Simulation summary

crystal & functional & remark & hopping diffusion barrier in the easiest direction [eV] \\
\hline
a single Ag adatom on Rh(111) under 1.5% of biaxial compression & RPBE & not checked against measurements & 0.063 \\